DFT results

We ran r2SCAN meta-GGA on Ti$_3$AuC [P2$_1$/m, no. 11] and found that its colour CIELAB (L*) is 78, its colour CIELAB (a*) is 0.00, its colour CIELAB (b*) is 6 and its colour CIELAB (C*) is 6.
When Ti2NbGa4 [I4/mmm] is calculated with r2SCAN meta-GGA, the colour CIELAB (L*) is 76, the colour CIELAB (a*) is -5, the colour CIELAB (b*) is 3 and the colour CIELAB (C*) is 6.
When YSc$_2$MgC [P4/mmm, no. 123] is calculated with r2SCAN meta-GGA, the colour CIELAB (L*) is 74, the colour CIELAB (a*) is -6, the colour CIELAB (b*) is 0.00 and the colour CIELAB (C*) is 6.
We ran r2SCAN meta-GGA on TaNb$_4$B$_6$ [Cmmm, no. 65] and found that its colour CIELAB (L*) is 77, its colour CIELAB (a*) is 1, its colour CIELAB (b*) is 4 and its colour CIELAB (C*) is 4.
We ran r2SCAN meta-GGA on TiMoPt$_2$ [P4/mmm, no. 123] and found that its colour CIELAB (L*) is 82, its colour CIELAB (a*) is 2, its colour CIELAB (b*) is -1 and its colour CIELAB (C*) is 2.
We ran r2SCAN meta-GGA on Cu$_2$AuIn$_4$ [R$\bar{3}$m, no. 166] and found that its colour CIELAB (L*) is 90, its colour CIELAB (a*) is 0.00, its colour CIELAB (b*) is -3 and its colour CIELAB (C*) is 3.
We ran r2SCAN meta-GGA on Hf$_2$ZnSb [P2$_1$/m, no. 11] and found that its colour CIELAB (L*) is 73, its colour CIELAB (a*) is 0.00, its colour CIELAB (b*) is 0.00 and its colour CIELAB (C*) is 0.00.
We ran r2SCAN meta-GGA on Ba$_2$Mg$_4$AgSn$_3$ [P$\bar{4}$m2, no. 115] and found that its colour CIELAB (L*) is 72, its colour CIELAB (a*) is 1, its colour CIELAB (b*) is -7 and its colour CIELAB (C*) is 7.
When FePd$_3$ [Imm2, no. 44] is calculated with r2SCAN meta-GGA, the colour CIELAB (L*) is 84, the colour CIELAB (a*) is 1, the colour CIELAB (b*) is 2 and the colour CIELAB (C*) is 2.
We ran r2SCAN meta-GGA on Sr2Mg6RhIr [Fm-3m] and found that its colour CIELAB (L*) is 71, its colour CIELAB (a*) is 0.00, its colour CIELAB (b*) is -5 and its colour CIELAB (C*) is 5.
We ran r2SCAN meta-GGA on Ba2IrPdGe [P4/nmm] and found that its colour CIELAB (L*) is 69, its colour CIELAB (a*) is 0.00, its colour CIELAB (b*) is 5 and its colour CIELAB (C*) is 5.
We ran r2SCAN meta-GGA on Zr4AuAs [P4/mcc] and found that its colour CIELAB (L*) is 81, its colour CIELAB (a*) is -1, its colour CIELAB (b*) is 7 and its colour CIELAB (C*) is 7.